The etch step (*NH)(*O)SiF2 + HF(g) + NH3(g) → (*NH)SiF3 + *OH + NH3(g) (HF breaking the Si-O back bond, with NH3 as the proton's relay; once the site has reacted with 1 HF) on amorphous Si2N2O with 1.7 NH2, 3.4 OH and 3.4 NH per nm² (at the Si that starts bonded to F at 1.58, F at 1.60, O at 1.62 and N at 1.68 Å, whose 1.62 Å bond breaks, 1.18 nm² cell) was studied in rev-vdW-DF2//r2SCAN+rVV10 (remark: not checked against measurements; its edge-sharing tetrahedra may be unusually reactive; one patch of a glass that a learned potential made; one site of one small amorphous model; the surface is metastable, as it has a lower form), where its energy of the separated products relative to the separated reactants equals -0.46 eV and its reaction energy from separated reactants to adsorbed products equals -0.66 eV.
the gas-phase protolysis Al(C2H5)F2 + HF → AlF3 + C2H6 was studied in transition-state theory with Eckart tunneling on ωB97M-V//ωB97X-D3(BJ) (remark: this method missed its lab check on rates; overstated, as the saddle lies below the reactants), where its base-10 logarithm of the high-pressure-limit probability of reaction per collision at 100 °C equals -1.4, its base-10 logarithm of the high-pressure-limit probability of reaction per collision at 200 °C equals -2.0, its base-10 logarithm of the high-pressure-limit probability of reaction per collision at 300 °C equals -2.3 and its base-10 logarithm of the high-pressure-limit probability of reaction per collision at 400 °C equals -2.5.
Within r2SCAN with half a core hole, an O atom (neighbours In at 2.03 Å (which has 5 O), In at 2.06 Å (6 O), In at 2.12 Å (6 O)) in amorphous In2O3 (a-In2O3) (sample 6, generated by quenching, no defect introduced, smeared by 1 eV, energy axis anchored to the peak position measured for ZnO) (remark: not checked against measurements; a learned potential made the glass) is found to have an O K-edge absorption intensity at the top of peak 1 of 4 (as a cross section) of 0.86 Mb, an O K-edge XAS peak cross-section (peak 2 of 4) of 0.74 Mb, an O K-edge absorption cross section at the 3rd of 4 peaks of 0.73 Mb and an oxygen K-edge X-ray absorption cross section at peak 4 of 4 of 0.77 Mb.
Ag in place of one Mo atom in the top plane of the Mo(100) surface was studied in rev-vdW-DF2 (remark: this method missed its lab check on pure metals), where its ΔE_sub (Ag from Ag(s), Mo to Mo(s)) equals -0.67 eV and its impurity segregation energy, E(this site) − E(same site type 4.6 Å deep) equals -2.67 eV.
A surface O atom (bonded to 3 Zn, and to In of the adsorbate; level with the adsorbate-free surface's top heavy atom; one of 2 alike) beside the adsorbed product of the step O-H* + O-InMe2* → (O)2InMe* + CH4 (earlier: InMe3 binds at O-H and loses Me as CH4) on hydroxylated wurtzite ZnO(0001), with 5.6 bridging OH per nm² (coverage 0.92 per nm²) was studied in r2SCAN on r2SCAN+rVV10 geometries (remark: the slab has an unscreened polarization field; the product may have lower forms), where its ground-state Bader charge of O equals -1.29 e, its atoms-in-molecules (AIM) charge on O with the core vacancy present and its charge counted equals -0.81 e and its peak-to-peak variation of the initial-state oxygen 1s shift among like atoms equals 0.11 eV.
Within DFT-r2SCAN, a zinc interstitial in Al2MgO4 spinel in Fd-3m is found to have a net atomic charge of Zn from Bader analysis, defect charge state +2 of 1.29 e, a net atomic charge of Zn from Bader analysis, defect charge state 0 of 0.02 e and a net atomic charge of Zn from Bader analysis, defect charge state -2 of -0.77 e.
Within PBEsol on r2SCAN geometries, the recoil ejection of HfF from the surface of initially bare monoclinic HfO2(-111), then modified (added HF: 0.8 per nm²) (kick along the outward normal to the group HfF as a whole with ligands that it shared with its neighbours, which has 6 Hf-O and 1 F-Hf bonds to the surface and whose Hf lies 1.71 Å below the highest atom, 1.31 nm² cell at 0 K) (remark: not checked against measurements) is found to have a frozen-geometry removal energy E_rem of neutral HfF of 22.02 eV.
Within DFT-r2SCAN, tellurium on the phosphorus sublattice at the P-core Lomer dislocation in gallium phosphide GaP in F-43m (Burgers vector 1/2⟨110⟩, line along ⟨110⟩, glide plane (001), core structure: 5/7 ring, one defect per 15.4 Å of line) (remark: the crystal between the cell's cores is strongly sheared) is found to have a nearest-neighbor distance of Te at the dislocation core, charge state +1 of 2.60 Å, a Loewdin partial charge of the tellurium atom at the dislocation core, for overall defect charge +1 of 0.27 e, a core-centre distance of the minimum-energy site, charge +1 of 8.5 Å and an excess Voronoi volume, in the undecorated dislocation core, of the lowest-energy site for defect charge +1 of 1.9 %.
Within DFT-r2SCAN, a complex of the oxygen vacancy and substitutional carbon on the oxygen site in theta-Al2O3 (in the energetically most favorable arrangement on its migration route) (remark: a rival form or path lies close; not checked against measurements) is found to have a relaxation volume for q = -2, EF at the VBM of 8.7 Å^3 and a ΔV_rel (q = -2, EF = EC) of -5.7 Å^3.
Within r2SCAN+rVV10, the band of the C-C stretch of CH bonded to two C and Ru (mixed with the bend of CH bonded to two C and two Ru; bend of CH bonded to two C and Ru; the 2nd highest in wavenumber of 3 such; one mode per cell) at the reacting site after the step RuCp2 → C10H9Ru* + H* (RuCp2 dissociates at a C-H bond of a ring) on Ru(0001), with a quarter layer of O in hcp hollows (2×2) (1.0 nm² cell) (remark: such values missed their lab check in r2SCAN+rVV10; the product may have lower forms) is found to have a band position (harmonic approximation) of 1330 cm⁻¹ and a harmonic vibrational frequency upon H-to-D isotopic substitution of 1250 cm⁻¹.
oxygen vacancy near the interface of silicon (001) with HfO2 (1.1 Å into the amorphous HfO2 from interface 1, the upper (001) face of Si against HfO2, total charge 0, reaction: the O vacancy + H2 → 2 H on its cations) was studied in DFT-r2SCAN (remark: one path at one site in one model; the bonds that change differ from those named; more than one step, with one saddle converged; the reactants have a lower arrangement; not checked against measurements), where its forward energy barrier equals 0.54 eV.
An O atom (in C4H10O2Sb; bonded to C and Sb; accepting an H bond from O) of the adsorbed product of the step O-H* + Sb(OEt)3 → O-Sb(OEt)2* + EtOH on α-cristobalite SiO2(101) slab with single (Q3) silanols at a coverage of 4.9 nm⁻² (θ = 0.61 nm⁻²) was studied in r2SCAN ΔSCF on r2SCAN+rVV10 geometries (remark: its lab check passed, but had no case like this; the product may have lower forms), where its initial-state contribution to the O 1s core-level shift relative to the substrate peak equals -0.10 eV.